Q: What does optB86b-vdW give for cubic In2ZrBr6 (No. 225)?
A: The density is 4.67 g/cm³ and the energy above competing phases is 20 meV/atom.